Computed values

Crystal, Space group, Case, Theory, "Shortest Ba–O separation, defect charge +1 [angstrom]", "Ba off-site displacement, q = +1 [angstrom]"
ZnInGaO4, R3m, Ba on In's site, hybrid DFT (HSE06), 2.45, 0.48